DFT results

compound; symmetry; system; functional; E_strain at shear strain γ = 40.2% [meV/atom]; E_strain at shear strain γ = 42% [meV/atom]
Si; No. 227; ordered alloy formed by replacing 1 out of every 16 Si atoms with Sn, charge-neutral Si15Sn cell with F-43m symmetry, sheared on the (111) plane in the [11-2] direction, remaining stresses relaxed to zero; r²SCAN; 334.2; 353.5